r2SCAN predicts that Mo guest atoms at the symmetric (10-13)[1-210] tilt boundary of hcp Ru (taking the place of ruthenium atoms, 1.5 solute atoms per square nanometre) has a shortest Mo-Ru distance of 2.72 Å, a Bader charge of the Mo solute of 0.84 e and an expansion normal to the boundary, relative to the clean one of 0.01 Å.
LDA gives tetragonal (P42/nmc) ZrO2 with Sc on 6.25% of the cation sites and compensating vacancies on 1.56% of the O sites (clamped to the polar phase's (111) plane at -1% biaxial strain, in its own lowest orientation, one quasi-random Zr30Sc2O63 cell) (remark: not checked against measurements) a mean optical permittivity of 5.55.
rev-vdW-DF2//r²SCAN+rVV10 predicts that HfCl4 adsorbed on a full inhibitor layer of acetic acid (bound by AcOH + OH* → C2H3O2* + H2O; 5.7 per nm²) on OH-covered wurtzite CoO(0001) (5.7 bridging OH/nm²) as a model for the native oxide on Co (in-plane cell area 1.40 nm²) (remark: not checked against measurements; includes a rearrangement of the surface; this method nearly closes the oxide's gap) has a molecular adsorption energy (negative if bound) of -0.28 eV.
HSE06 ΔSCF on r²SCAN+rVV10 geometries predicts that an As atom (bonded to 3 H, and to Al of the surface) of intact adsorbed AsH3 on clean α-Al2O3(0001) (0.73 nm⁻² coverage) (remark: not checked against measurements) has a core-level As 3d5/2 binding-energy shift (relative to As bonded to 3 H in gaseous AsH3) of 0.59 eV.